DFT results

## CGe$_{3}$ (P3m1)
rSCAN results
remark: doubtful: it includes the strain energy of another functional's geometry
ΔH$_{f}$: 0.5 eV atom⁻¹